First-principles data

CoInPt₆ (No. 123) | LDA (remark: not the ground state) | average volume per atom 15 Å³/atom